crystal, space group, system, functional, largest ³¹P magnetic shielding span (σ_33 − σ_11) [ppm]
Be2HP, "P21/m, No. 11", element: P, an NMR calculation (GIPAW in r2SCAN-L), 295
MgBe2P2, P-3m1, element: P, an NMR calculation (GIPAW in r2SCAN-L), 44